crystal  symmetry  functional  remark  result
ordered Sc0.5In0.25Al0.25N  P4/mmm  PBEsol  -  hole mass (harmonic mean over directions) 0.282 m_e; shear modulus (Hill average) 139.1 GPa; Young's modulus (Hill average) 338.9 GPa; elastic constant C11 417.5 GPa; elastic constant C12 75.02 GPa
ordered Ge0.5Si0.5S2  P-4m2  LDA  doubtful  hole mass (harmonic mean over directions) 0.957 m_e
ordered Hf0.25Zr0.75O2  P-42m  AM05  doubtful  hole mass (harmonic mean over directions) 1.566 m_e
Ba2AlVO6  Pmm2  PBEsol  doubtful  hole mass (harmonic mean over directions) 1.455 m_e